Computed values

crystal, symmetry, system, functional, result
Ti2HfO6, C2/m, -, r²SCAN, r2SCAN-calculated ε_inf 5.36
(211)-oriented A15 OsNb3 surface, Pm-3n, -, r²SCAN, vacuum work function 3.95 eV
Ru4Ir3, R-3m, (01-12) surface, r²SCAN, E_surf 3.11 J m-2
Ti5O2, C2/c, B_i defect, r²SCAN, E_bind (single B interstitial) 0.34 eV; relaxation volume of one B interstitial 6.6 Å^3; M_tot(host cell + one B atom) − M_tot(host cell) 0.00 μB
Mg3ZnTe4, I-42m, -, r2SCAN+rVV10, mass per unit volume 4.19 g/cc; energy above the lowest-energy combination of other phases 12 meV atom⁻¹; cohesive energy 3.02 eV per atom
BeZn4S5, I-4, -, HSE06, theoretical band gap 3.80 eV
TiAgLaO4, P4/nmm, -, r2SCAN+rVV10, net spin moment 0.00 μB per atom
Nb2C, P-3m1, dilute Rh solute, r²SCAN, solution energy of Rh 1.07 eV; ΔH_sol(Rh) at saturation 1.76 eV; volume change per Rh solute atom -4.1 Å^3
Sc2Y3Sb3, P63/mcm, no spin, r2SCAN+rVV10, mass per unit volume 5.93 g/cc; cohesive energy 4.81 eV per atom; density of states at the Fermi energy 0.92 per eV per atom
hexagonal La2O2S, -, -, HSE06, theoretical smallest valence-to-conduction band separation at the same k-point 4.42 eV; theoretical E_gap with SO coupling 4.06 eV
(100)-oriented GaCuPd3 surface, Cmcm, -, r²SCAN, E_surf 1.54 J m-2
Pt15VSe16, Fmm2, -, r²SCAN, bulk modulus K 103 GPa
Hg2O(NO3), P21/c, -, DD-r2SCANH with spin-orbit coupling, theoretical band gap 3.43 eV
MnBa24Si7O40, I-4m2, -, r2SCAN0, mass per unit volume 5.84 g/cc; energy above the lowest-energy combination of other phases 7 meV atom⁻¹
MgSbF5, P21/c, start: r²SCAN, G0W0 from r2SCAN, "minimum direct band gap E_g (G0W0 on r2SCAN) 7.66 eV; E_g,dir − E_g (G0W0 on r2SCAN) 0.00 eV"
Pd32Fe31Mo, I4/mmm, -, r²SCAN, shear modulus G 73 GPa; Young's modulus E 193 GPa